- gas-phase dissociative ionization e⁻ + MoCl5(OSiMe3) → MoCl4(OSiMe3) + Cl⁺ + 2 e⁻: PBE0-D3(BJ)//ωB97X-D3(BJ) (remark: not checked against measurements) thermochemical threshold energy at 0 K 14.30 eV
- amorphous TiO2, reaction Ti-O + HCl → Ti-Cl + H-O of one molecule with one Ti-O bond, lowest found in a search over such bonds: rev-vdW-DF2 on r²SCAN+rVV10 geometries (remark: barely checked against measurements; a learned potential made the glass; probably about 0.2 eV too low, to judge by coupled cluster on molecules; the search is unsure in glasses with a metal; the molecule may have easier ways to react; the attacked bond doesn't fully break) transition-state energy (relative to the free gas and the empty glass) 0.44 eV